First-principles data

PET-OMat-S (machine-learned potential) run on Pt₂AuZn₃ (P4/mmm), (110) surface plane, 8.0 Å film finished: surface energy = 1.2 J m⁻²
MACE-MPA-0 (machine-learned potential) run on LaCu₃P₂ (C2/m) finished: compression modulus = 97 GPa
HSE06+D3(BJ) run on zinc telluride (P3̄m1), neutral Zn self-interstitial (Znᵢ), 36-atom cell finished: theoretical gap between the highest occupied and lowest unoccupied levels = 0.164 eV, total spin magnetic moment of the cell = 0.000 μ_B, max. atomic spin moment m_s = 0.000 μ_B
DFT-PBEsol run on InMnVF₆ (P312), neutral Mn self-interstitial (Mnᵢ), 27-atom cell finished: theoretical gap between the highest occupied and lowest unoccupied levels = 0.000 eV
hybrid DFT (HSE06) run on Fe₃Ir₈ (C2/m), (100) surface plane, 4.1 Å film finished: D(E) averaged from about 0.2 eV below to about 0.2 eV above E_F = 0.504 states/eV per atom, DOS spin polarization near E_F = -11.47 %, max. atomic spin moment m_s = 3.583 μ_B
hybrid DFT (HSE06) run on Pb₃TeO₄I₂ (Amm2) finished: theoretical VBM–CBM gap = 2.6 eV
PBEsol+SOC run on FePd₂Ni₅ (I4/mmm), (100) surface plane, 3.6 Å film finished: surface energy = 2.3 J m⁻²
DFT-PBEsol run on indium monoselenide, (001)-oriented film, about 9 Å thick, with Al for the outermost In finished: E_vac − E_F = 4.5 eV
hybrid DFT (HSE06) run on AgGaO2 (Pna21), Se substituting for O (3-fold site), 1 in 16 finished: unit-cell edge length a = 5.596 angstrom, unit-cell edge length b = 7.283 angstrom, unit-cell parameter c = 5.633 angstrom, mean distance between the dopant and its 2 nearest neighbours = 2.375 angstrom, volumetric strain based on volume per atom = 3.870 %
BEEF-vdW run on Ge3Te4 (R-3m), sheet, 1 layer (remark: doubtful) finished: cleavage energy = 0.3 J m⁻²
optPBE-vdW run on Ca₃MgIn₁₂ (P4/mmm), neutral Mg-on-Ca antisite defect (MgCa) (site 1 of 2), 32-atom cell finished: D(E) averaged from about 0.4 eV below to about 0.4 eV above E_F = 0.492 states/eV per atom
r2SCAN+rVV10 run on RbMnVBr₆ (P312), neutral vanadium self-interstitial, 27-atom cell, from the pure elements (remark: doubtful: it includes the strain energy of another functional's geometry) finished: ΔE_f = -2.6 eV
DFT (r2SCAN) run on La₂Cu₃Ga (Fmmm), Pd-on-Cu substitution (PdCu) (site 2 of 2), 5.56% Pd finished: D(E) averaged from about 0.4 eV below to about 0.4 eV above E_F = 0.761 states/eV per atom
r2SCAN+rVV10 run on ilmenite nickel titanate (R3̄) finished: max. atomic spin moment m_s = 1.630 μ_B; vs measured: ordered moment = 2.2 μB (trigonal, for Ni, 4.2 K)
r2SCAN+D3(BJ) run on In2Ga4Te3S3 (Cm), sheet, 2 layers finished: CBM effective mass = 0.29 m₀
r2SCAN+rVV10 run on Rb₂CdSnCl₆ (R3̄), (101̄0) surface plane, 6.6 Å film finished: surface energy = 0.2 J m⁻²
hybrid DFT (HSE06) run on Ca2Zn3 (Immm) finished: compression modulus = 39 GPa
PET-MAD-S 1.6 (machine-learned potential) run on Hf8Sb3As (Amm2) finished: maximum zone-centre vibrational frequency of the computational cell = 211.8 cm^-1, Hf₂As–Hf₂Sb mixing energy (I4/mmm endmembers as reference) = 18.03 meV per atom
DFT (r2SCAN) run on BaNi₃ (R3̄m), (112̄0) surface plane, 4.1 Å film finished: average nearest-neighbor distance ⟨d_NN⟩ = 2.455 angstrom, z_max − z_min of the slab's atomic positions = 2.559 angstrom, shortest nearest-neighbor distance = 2.287 angstrom
hybrid DFT (HSE06) run on LaYP₂ (R3̄m), (101̄0) surface plane, 10.6 Å film (remark: doubtful: it includes the strain energy of another functional's geometry) finished: surface energy = 1.7 J m⁻²
hybrid DFT (HSE06) run on thortveitite-type scandium pyrogermanate, S-on-O substitution (SO) (site 2 of 3), 1 in 21 finished: theoretical largest gap near E_F = 5.239 eV, theoretical gap between the highest occupied and lowest unoccupied levels = 5.239 eV
DFT (r2SCAN) run on WTlO₄ (Cmmm) finished: optical reflectance for 589 nm light = 23.47 %, index of refraction n for 589 nm light = 2.666, extinction coefficient at 589 nm = 0.703, index of refraction n for 193 nm light = 1.456, extinction coefficient at 193 nm = 1.148
HSE12 run on AgMnSe2 (P-3m1), (11-20) surface, 7.5 Å film (remark: doubtful: this k-mesh is coarse for a metal) finished: E_vac − E_F = 5.6 eV
SevenNet-l3i5 (machine-learned potential) run on CsAgTeCl₆ (P312) finished: compression modulus = 9 GPa